Computed values

crystal; space group; system; theory; result
Gd2CI; R-3m, rhombohedral; -; a learned potential, on slabs that it relaxed and DFT didn't; "average surface energy of the equilibrium crystal shape from slabs relaxed with a machine-learned potential rather than DFT 0.79 J/m2; area fraction of the dominant facet family in the Wulff shape (MLIP-relaxed slabs, no DFT relaxation) 37 %; flatness of the equilibrium crystal shape from slabs relaxed with a machine-learning potential rather than DFT 1.86; Wulff shape elongation (MLIP-relaxed slabs, no DFT relaxation) 1; sphericity Ψ of the Wulff construction from slabs optimized with a machine-learned interatomic potential and not with DFT 0.86"
BaSr2SiO5; I4/mcm; -; a learned potential, on slabs that it relaxed and DFT didn't; "average surface energy of the equilibrium crystal shape from slabs relaxed with a machine-learned potential rather than DFT 1.17 J/m2; area fraction of the dominant facet family in the Wulff shape (MLIP-relaxed slabs, no DFT relaxation) 48 %; flatness of the equilibrium crystal shape from slabs relaxed with a machine-learning potential rather than DFT 1; Wulff shape elongation (MLIP-relaxed slabs, no DFT relaxation) 1.09; sphericity Ψ of the Wulff construction from slabs optimized with a machine-learned interatomic potential and not with DFT 0.94"
Ir5Mg2B2As; P4/mbm, tetragonal; -; a learned potential, on slabs that it relaxed and DFT didn't; "average surface energy of the equilibrium crystal shape from slabs relaxed with a machine-learned potential rather than DFT 2.01 J/m2; area fraction of the dominant facet family in the Wulff shape (MLIP-relaxed slabs, no DFT relaxation) 36 %; flatness of the equilibrium crystal shape from slabs relaxed with a machine-learning potential rather than DFT 1; Wulff shape elongation (MLIP-relaxed slabs, no DFT relaxation) 1.08; sphericity Ψ of the Wulff construction from slabs optimized with a machine-learned interatomic potential and not with DFT 0.95"
Cd3Ti2; P-3m1, trigonal; face: (0 0 1); a learned potential, on slabs that it relaxed and DFT didn't; "average surface energy of the equilibrium crystal shape from slabs relaxed with a machine-learned potential rather than DFT 1.09 J/m2; area fraction of the dominant facet family in the Wulff shape (MLIP-relaxed slabs, no DFT relaxation) 34 %; flatness of the equilibrium crystal shape from slabs relaxed with a machine-learning potential rather than DFT 1.28; Wulff shape elongation (MLIP-relaxed slabs, no DFT relaxation) 1; sphericity Ψ of the Wulff construction from slabs optimized with a machine-learned interatomic potential and not with DFT 0.91; Wulff area fraction of {001} from slabs relaxed with a machine-learned potential and not with DFT 34 %"
CoPrSi; P4/nmm, tetragonal; -; a learned potential, on slabs that it relaxed and DFT didn't; "average surface energy of the equilibrium crystal shape from slabs relaxed with a machine-learned potential rather than DFT 1.24 J/m2; area fraction of the dominant facet family in the Wulff shape (MLIP-relaxed slabs, no DFT relaxation) 42 %; flatness of the equilibrium crystal shape from slabs relaxed with a machine-learning potential rather than DFT 1.99; Wulff shape elongation (MLIP-relaxed slabs, no DFT relaxation) 1; sphericity Ψ of the Wulff construction from slabs optimized with a machine-learned interatomic potential and not with DFT 0.86"
CaBaF4; R-3m, rhombohedral; -; a learned potential, on slabs that it relaxed and DFT didn't; "average surface energy of the equilibrium crystal shape from slabs relaxed with a machine-learned potential rather than DFT 0.36 J/m2; area fraction of the dominant facet family in the Wulff shape (MLIP-relaxed slabs, no DFT relaxation) 89 %; flatness of the equilibrium crystal shape from slabs relaxed with a machine-learning potential rather than DFT 1; Wulff shape elongation (MLIP-relaxed slabs, no DFT relaxation) 1.43; sphericity Ψ of the Wulff construction from slabs optimized with a machine-learned interatomic potential and not with DFT 0.82"
IrEu2Na2; P-3m1, trigonal; face: (0 0 1); a learned potential, on slabs that it relaxed and DFT didn't; "average surface energy of the equilibrium crystal shape from slabs relaxed with a machine-learned potential rather than DFT 0.31 J/m2; area fraction of the dominant facet family in the Wulff shape (MLIP-relaxed slabs, no DFT relaxation) 45 %; flatness of the equilibrium crystal shape from slabs relaxed with a machine-learning potential rather than DFT 2.2; Wulff shape elongation (MLIP-relaxed slabs, no DFT relaxation) 1; sphericity Ψ of the Wulff construction from slabs optimized with a machine-learned interatomic potential and not with DFT 0.83; Wulff area fraction of {001} from slabs relaxed with a machine-learned potential and not with DFT 45 %"
EuSiF; R-3m; -; a learned potential, on slabs that it relaxed and DFT didn't; "average surface energy of the equilibrium crystal shape from slabs relaxed with a machine-learned potential rather than DFT 0.64 J/m2; area fraction of the dominant facet family in the Wulff shape (MLIP-relaxed slabs, no DFT relaxation) 35 %; flatness of the equilibrium crystal shape from slabs relaxed with a machine-learning potential rather than DFT 1.46; Wulff shape elongation (MLIP-relaxed slabs, no DFT relaxation) 1; sphericity Ψ of the Wulff construction from slabs optimized with a machine-learned interatomic potential and not with DFT 0.90"
ScLaSb; I4/mmm, tetragonal; -; a learned potential, on slabs that it relaxed and DFT didn't; "average surface energy of the equilibrium crystal shape from slabs relaxed with a machine-learned potential rather than DFT 1.09 J/m2; area fraction of the dominant facet family in the Wulff shape (MLIP-relaxed slabs, no DFT relaxation) 34 %; flatness of the equilibrium crystal shape from slabs relaxed with a machine-learning potential rather than DFT 1.24; Wulff shape elongation (MLIP-relaxed slabs, no DFT relaxation) 1; sphericity Ψ of the Wulff construction from slabs optimized with a machine-learned interatomic potential and not with DFT 0.94"
In2Ir5GeB2; P4/mbm, tetragonal; -; a learned potential, on slabs that it relaxed and DFT didn't; "average surface energy of the equilibrium crystal shape from slabs relaxed with a machine-learned potential rather than DFT 1.45 J/m2; area fraction of the dominant facet family in the Wulff shape (MLIP-relaxed slabs, no DFT relaxation) 30 %; flatness of the equilibrium crystal shape from slabs relaxed with a machine-learning potential rather than DFT 1; Wulff shape elongation (MLIP-relaxed slabs, no DFT relaxation) 1; sphericity Ψ of the Wulff construction from slabs optimized with a machine-learned interatomic potential and not with DFT 0.96"
EuTl2Te2; P-3m1, trigonal; face: (0 0 1); a learned potential, on slabs that it relaxed and DFT didn't; "average surface energy of the equilibrium crystal shape from slabs relaxed with a machine-learned potential rather than DFT 0.26 J/m2; area fraction of the dominant facet family in the Wulff shape (MLIP-relaxed slabs, no DFT relaxation) 44 %; flatness of the equilibrium crystal shape from slabs relaxed with a machine-learning potential rather than DFT 2.2; Wulff shape elongation (MLIP-relaxed slabs, no DFT relaxation) 1; sphericity Ψ of the Wulff construction from slabs optimized with a machine-learned interatomic potential and not with DFT 0.80; Wulff area fraction of {001} from slabs relaxed with a machine-learned potential and not with DFT 44 %"
TaTl3TeS3; R3m, rhombohedral; -; a learned potential, on slabs that it relaxed and DFT didn't; "average surface energy of the equilibrium crystal shape from slabs relaxed with a machine-learned potential rather than DFT 0.24 J/m2; area fraction of the dominant facet family in the Wulff shape (MLIP-relaxed slabs, no DFT relaxation) 51 %; flatness of the equilibrium crystal shape from slabs relaxed with a machine-learning potential rather than DFT 1; Wulff shape elongation (MLIP-relaxed slabs, no DFT relaxation) 1.18; sphericity Ψ of the Wulff construction from slabs optimized with a machine-learned interatomic potential and not with DFT 0.92"
TiCuLiF6; P312, trigonal; -; a learned potential, on slabs that it relaxed and DFT didn't; "average surface energy of the equilibrium crystal shape from slabs relaxed with a machine-learned potential rather than DFT 0.29 J/m2; area fraction of the dominant facet family in the Wulff shape (MLIP-relaxed slabs, no DFT relaxation) 49 %; flatness of the equilibrium crystal shape from slabs relaxed with a machine-learning potential rather than DFT 1.01; Wulff shape elongation (MLIP-relaxed slabs, no DFT relaxation) 1; sphericity Ψ of the Wulff construction from slabs optimized with a machine-learned interatomic potential and not with DFT 0.93"
Eu2O2S; P-3m1; face: (0 0 1); a learned potential, on slabs that it relaxed and DFT didn't; "average surface energy of the equilibrium crystal shape from slabs relaxed with a machine-learned potential rather than DFT 0.84 J/m2; area fraction of the dominant facet family in the Wulff shape (MLIP-relaxed slabs, no DFT relaxation) 90 %; flatness of the equilibrium crystal shape from slabs relaxed with a machine-learning potential rather than DFT 1; Wulff shape elongation (MLIP-relaxed slabs, no DFT relaxation) 1.13; sphericity Ψ of the Wulff construction from slabs optimized with a machine-learned interatomic potential and not with DFT 0.83; Wulff area fraction of {001} from slabs relaxed with a machine-learned potential and not with DFT 10 %"
Y4C2PI; R-3m, rhombohedral; -; a learned potential, on slabs that it relaxed and DFT didn't; "average surface energy of the equilibrium crystal shape from slabs relaxed with a machine-learned potential rather than DFT 0.82 J/m2; area fraction of the dominant facet family in the Wulff shape (MLIP-relaxed slabs, no DFT relaxation) 48 %; flatness of the equilibrium crystal shape from slabs relaxed with a machine-learning potential rather than DFT 2.21; Wulff shape elongation (MLIP-relaxed slabs, no DFT relaxation) 1; sphericity Ψ of the Wulff construction from slabs optimized with a machine-learned interatomic potential and not with DFT 0.78"
RhErBa3O6; R-3c, rhombohedral; -; a learned potential, on slabs that it relaxed and DFT didn't; "average surface energy of the equilibrium crystal shape from slabs relaxed with a machine-learned potential rather than DFT 1.19 J/m2; area fraction of the dominant facet family in the Wulff shape (MLIP-relaxed slabs, no DFT relaxation) 53 %; flatness of the equilibrium crystal shape from slabs relaxed with a machine-learning potential rather than DFT 1; Wulff shape elongation (MLIP-relaxed slabs, no DFT relaxation) 1.61; sphericity Ψ of the Wulff construction from slabs optimized with a machine-learned interatomic potential and not with DFT 0.92"
Ni2Y2I; P63/mmc, hexagonal; -; a learned potential, on slabs that it relaxed and DFT didn't; "average surface energy of the equilibrium crystal shape from slabs relaxed with a machine-learned potential rather than DFT 0.80 J/m2; area fraction of the dominant facet family in the Wulff shape (MLIP-relaxed slabs, no DFT relaxation) 50 %; flatness of the equilibrium crystal shape from slabs relaxed with a machine-learning potential rather than DFT 2.29; Wulff shape elongation (MLIP-relaxed slabs, no DFT relaxation) 1; sphericity Ψ of the Wulff construction from slabs optimized with a machine-learned interatomic potential and not with DFT 0.83"